DFT results

AgNi2Ge [Fm-3m]
functional: DFT-r2SCAN
volume: 12.9 Å³ per atom